Calculated properties

When an In atom (bonded to 5 O; 3.38 Å from the defect) at interstitial H (charge -1; as H on metal; nearest metals In at 2.0 Å, In at 2.0 Å, In at 2.6 Å, In at 2.8 Å and In at 3.4 Å) in amorphous In2O3 is calculated with HSE06 on r2SCAN geometries (remark: such values missed their lab check, which had only other elements; a learned potential made the glass; usually not the lowest form at this charge), the quadrupole coupling C_Q of ¹¹⁵In is 325 MHz.
When an In atom (bonded to 5 O; 3.89 Å from the defect) at interstitial H (charge -1; as H on metal; nearest metals Ga at 1.6 Å, Ga at 2.5 Å, In at 2.7 Å, Ga at 3.2 Å and Ga at 3.8 Å) in low-density amorphous InGaZnO4 (5.24 g/cm³) is calculated with HSE06 on r2SCAN geometries (remark: such values missed their lab check, which had only other elements; a learned potential made the glass; usually not the lowest form at this charge), the quadrupole coupling C_Q of ¹¹⁵In is -147 MHz.
When an In atom (bonded to 7 O at 2.07 to 2.50 Å) in amorphous InGaZnO_x (In/Ga/Zn molar ratio 10/1/1) (defect-free, melt-quenched sample 3) is calculated with r2SCAN meta-GGA (remark: such values missed their lab check, which had only other elements; a learned potential made the glass), the quadrupole coupling C_Q of ¹¹⁵In is -235 MHz and the field-gradient asymmetry η is 0.80.
We ran HSE06 on r2SCAN geometries on an In atom (bonded to 6 O; 2.77 Å from the defect) at interstitial H (charge -1; as a hydroxyl; nearest metals Zn at 2.4 Å, Zn at 2.5 Å, Zn at 2.6 Å, In at 2.8 Å and Zn at 3.1 Å) in amorphous In-Ga-Zn oxide (In:Ga:Zn = 1:1:2) (remark: such values missed their lab check, which had only other elements; a learned potential made the glass; it may ionize in a larger cell; metals trap two of the electrons, and in HSE06 such forms are almost never as stable as charge +1) and found that its quadrupole coupling C_Q of ¹¹⁵In is 332 MHz.
We ran HSE06 on r2SCAN geometries on an In atom (bonded to 5 O; 2.67 Å from the defect) at interstitial H (charge +1; as a hydroxyl; nearest metals Zn at 2.4 Å, Zn at 2.6 Å, In at 2.7 Å, In at 2.7 Å and In at 2.8 Å) in amorphous InGaZnO_x (In/Ga/Zn molar ratio 2/2/1) (remark: such values missed their lab check, which had only other elements; a learned potential made the glass) and found that its quadrupole coupling C_Q of ¹¹⁵In is -203 MHz.
We ran HSE06 on r2SCAN geometries on an In atom (bonded to 5 O; 2.77 Å from the defect) at interstitial H (charge -1; as H on metal; nearest metals In at 1.8 Å, In at 2.0 Å, In at 2.8 Å, In at 3.0 Å and In at 3.4 Å) in amorphous InGaZnO_x (In/Ga/Zn molar ratio 3/1/2) (remark: such values missed their lab check, which had only other elements; a learned potential made the glass; usually not the lowest form at this charge; includes a lasting rearrangement of the glass) and found that its quadrupole coupling C_Q of ¹¹⁵In is -233 MHz.
When an In atom (bonded to 5 O; 3.65 Å from the defect) at interstitial H (charge +1; as a hydroxyl; nearest metals In at 2.7 Å, In at 2.7 Å, In at 2.8 Å, In at 3.0 Å and In at 3.1 Å) in amorphous InGaZnO_x (In/Ga/Zn molar ratio 4/1/1) is calculated with HSE06 on r2SCAN geometries (remark: such values missed their lab check, which had only other elements; a learned potential made the glass; the structure isn't a minimum in HSE06; includes a lasting rearrangement of the glass), the quadrupole coupling C_Q of ¹¹⁵In is 221 MHz.
When an In atom (bonded to 4 O; 3.05 Å from the defect) at interstitial H (charge -1; as H on metal; nearest metals Zn at 1.7 Å, Zn at 1.7 Å, Zn at 2.6 Å, In at 3.0 Å and Zn at 3.1 Å) in amorphous In-Zn oxide (In:Zn = 1:3) is calculated with r2SCAN meta-GGA (remark: such values missed their lab check, which had only other elements; a learned potential made the glass; usually not the lowest form at this charge; includes a lasting rearrangement of the glass), the quadrupole coupling C_Q of ¹¹⁵In is 128 MHz and the field-gradient asymmetry η is 0.23.
When an In atom (with a share of the trapped electrons; neighbours O at 2.09, 2.17, 2.19 and 2.38 Å; nearest metal In at 2.78 Å; 2.77 Å from the defect) at interstitial H (charge -1; as a hydroxyl; nearest metals Zn at 2.4 Å, In at 2.6 Å, In at 2.8 Å, In at 2.9 Å and In at 3.1 Å) in amorphous In-Ga-Zn oxide (In:Ga:Zn = 5:1:6) is calculated with r2SCAN meta-GGA (remark: such values missed their lab check, which had only other elements; a learned potential made the glass; metals trap two of the electrons, and in HSE06 such forms are almost never as stable as charge +1; includes a lasting rearrangement of the glass), the quadrupole coupling C_Q of ¹¹⁵In is -264 MHz and the field-gradient asymmetry η is 0.44.
We ran HSE06 on r2SCAN geometries on an In atom (bonded to 5 O; 2.93 Å from the defect) at interstitial H (charge +1; as a hydroxyl; nearest metals Zn at 2.3 Å, In at 2.6 Å, In at 2.8 Å, In at 2.9 Å and Zn at 3.2 Å) in a-In-Zn-O (cation ratio In:Zn = 1:2) (remark: such values missed their lab check, which had only other elements; a learned potential made the glass) and found that its quadrupole coupling C_Q of ¹¹⁵In is -88 MHz.
When an In atom (bonded to 6 O at 2.07 to 2.52 Å) in amorphous InGaZnO_x (In/Ga/Zn molar ratio 1/2/1) (defect-free, melt-quenched sample 2) is calculated with HSE06 on r2SCAN geometries (remark: such values missed their lab check, which had only other elements; a learned potential made the glass), the quadrupole coupling C_Q of ¹¹⁵In is -223 MHz.
When an In atom (bonded to 5 O; 3.95 Å from the defect) at interstitial H (charge -1; as H on metal; nearest metals In at 1.7 Å, In at 2.4 Å, In at 3.1 Å, Zn at 3.3 Å and Zn at 3.6 Å) in amorphous InGaZnO_x (In/Ga/Zn molar ratio 4/2/3) is calculated with HSE06 on r2SCAN geometries (remark: such values missed their lab check, which had only other elements; a learned potential made the glass; usually not the lowest form at this charge), the quadrupole coupling C_Q of ¹¹⁵In is 189 MHz.
We ran r2SCAN meta-GGA on an In atom (bonded to 6 O; 3.81 Å from the defect) at an O vacancy (charge 0; the missing O was bonded to 3 In; nearest metals In at 1.9 Å, In at 1.9 Å, In at 2.0 Å, Ga at 3.5 Å and In at 3.8 Å) in amorphous InGaZnO_x (In/Ga/Zn molar ratio 3/1/1) (remark: such values missed their lab check, which had only other elements; a learned potential made the glass) and found that its quadrupole coupling C_Q of ¹¹⁵In is -140 MHz and its field-gradient asymmetry η is 0.26.
We ran HSE06 on r2SCAN geometries on an In atom (neighbours O at 2.08, 2.15, 2.16 and 2.19 Å; H at 1.85 Å; nearest metal Zn at 2.97 Å; 1.85 Å from the defect) at an O vacancy holding two H (charge +2; as one H on metal and a hydroxyl; the missing O was bonded to 2 In and 1 Zn; nearest metals Zn at 1.9 Å, In at 2.0 Å, In at 2.3 Å, In at 3.2 Å and In at 3.4 Å) in a-In-Zn-O (cation ratio In:Zn = 1:1) (remark: such values missed their lab check, which had only other elements; a learned potential made the glass) and found that its quadrupole coupling C_Q of ¹¹⁵In is 110 MHz and its field-gradient asymmetry η is 0.35.
We ran r2SCAN meta-GGA on an In atom (bonded to 5 O; 2.50 Å from the defect) at interstitial H (charge +1; as a hydroxyl; nearest metals In at 2.5 Å, Ga at 2.7 Å, In at 2.7 Å, In at 2.9 Å and Ga at 2.9 Å) in amorphous In-Ga-Zn oxide (In:Ga:Zn = 2:1:2) (remark: such values missed their lab check, which had only other elements; a learned potential made the glass) and found that its quadrupole coupling C_Q of ¹¹⁵In is -302 MHz and its field-gradient asymmetry η is 0.83.
We ran HSE06 on r2SCAN geometries on an In atom (with a share of the trapped electrons; neighbours O at 2.21, 2.25, 2.33 and 2.35 Å; nearest metal Ga at 3.17 Å; 1.75 Å from the defect) at an O vacancy (charge 0; the missing O was bonded to 2 In and 1 Ga; nearest metals In at 1.8 Å, In at 2.3 Å, Ga at 2.6 Å, Ga at 3.0 Å and Ga at 3.3 Å) in amorphous InGaZnO_x (In/Ga/Zn molar ratio 3/2/1) (remark: such values missed their lab check, which had only other elements; a learned potential made the glass; it may ionize in a larger cell) and found that its quadrupole coupling C_Q of ¹¹⁵In is -194 MHz and its field-gradient asymmetry η is 0.65.
When an In atom (bonded to 6 O; to 5 O without the defect; 3.56 Å from the defect) at an O vacancy holding two H (charge 0; as two H on metals; the missing O was bonded to 1 In and 3 Zn; nearest metals Zn at 2.0 Å, Zn at 2.1 Å, In at 2.4 Å, Zn at 2.6 Å and Zn at 2.6 Å) in a-In-Zn-O (cation ratio In:Zn = 1:5) is calculated with HSE06 on r2SCAN geometries (remark: such values missed their lab check, which had only other elements; a learned potential made the glass), the quadrupole coupling C_Q of ¹¹⁵In is 234 MHz.